- amorphous HfO2 with 6.7 OH/nm², reaction O-H* + ZrCl4 → O-ZrCl3* + HCl at a full inhibitor layer of (dimethylamino)trimethylsilane (bound by SiMe3(NMe2) + H* → SiC3H9* + C2H7N; 2.5 per nm²), less one molecule per cell,, 1.19 nm² cell, gas at 10 Pa: transition-state theory on ωB97M-V//r2SCAN+rVV10 (remark: not checked against measurements; one patch of a glass that a learned potential made; with estimated vibrations) log₁₀ of the net reaction rate per surface site (s⁻¹) at 150 °C, side reactions ignored 0.7, log₁₀ of the net reaction rate per surface site (s⁻¹) at 250 °C, side reactions ignored 3.0, log₁₀ of the net reaction rate per surface site (s⁻¹) at 350 °C, side reactions ignored 4.0
- bare TiN(100), reaction C5H9O2* → C4H9* + CO2 at a full inhibitor layer of pivalic acid (bound by tBuCOOH → C5H9O2* + ½ H2; 3.9 per nm²), 1.78 nm² cell: transition-state theory on optB88-vdW//r2SCAN+rVV10 (remark: r2SCAN+rVV10 missed its lab check on layers' densities and losses; faster ways of decomposing weren't searched; from a constrained structure, not a true saddle; its electronic state is in doubt; the loss may only thin the layer; the path was followed in a higher electronic state; the saddle may be that of another motion; with estimated vibrations) log₁₀ of the net reaction rate per surface site (s⁻¹) at 150 °C, side reactions ignored -24.2, log₁₀ of the net reaction rate per surface site (s⁻¹) at 250 °C, side reactions ignored -17.0, log₁₀ of the net reaction rate per surface site (s⁻¹) at 350 °C, side reactions ignored -12.2, log₁₀ of the net reaction rate per surface site (s⁻¹) at 450 °C, side reactions ignored -8.6
- α-cristobalite SiO2(101) with a surface Si-H density of 4.9 nm⁻², reaction Si-H* + Mo(PhEt)2 → Si-Mo(PhEt)(PhEt·H)* (Mo(PhEt)2 = bis(ethylbenzene)molybdenum), 1.63 nm² cell, gas at 10 Pa: transition-state theory on HSE06-D3(BJ)//r2SCAN+rVV10 (remark: r2SCAN+rVV10 missed its lab check on sticking probabilities; a lower path may exist; the path runs on past a lower product; the product can fall back, so it assumes a further step that takes 1 s; the saddle may be that of another motion; with estimated vibrations) log₁₀ of the net reaction rate per surface site (s⁻¹) at 150 °C, side reactions ignored -21.2, log₁₀ of the net reaction rate per surface site (s⁻¹) at 250 °C, side reactions ignored -19.7, log₁₀ of the net reaction rate per surface site (s⁻¹) at 350 °C, side reactions ignored -18.7, log₁₀ of the net reaction rate per surface site (s⁻¹) at 450 °C, side reactions ignored -17.9
- amorphous Si3N4 surface with 4.3 NH2 nm⁻² and 4.3 NH nm⁻², bis(ethylcyclopentadienyl)ruthenium adsorbed on a full inhibitor layer of octylphosphonic acid (bound by OctPO3H2 + NH2* → PC8H18O3* + NH3; 4.3 per nm²), less one molecule per cell,, 1.16 nm² cell: transition-state theory on ωB97M-V//r2SCAN+rVV10 (remark: not checked against measurements; one patch of a glass that a learned potential made; the reference layer relaxed to a lower form; the slab has a lower form; with estimated vibrations) base-10 logarithm of the rate constant for desorption of the intact molecule in s⁻¹ at 150 °C 10.8, base-10 logarithm of the rate constant for desorption of the intact molecule in s⁻¹ at 250 °C 12.3